Simulation summary

Hf1 N2 Ti1 in R$\bar{3}$m, interstitial sulfur | r²SCAN (remark: with one N atom pushed out of its site, with the framework broken) | E$_b$ of one added S atom -6.00 eV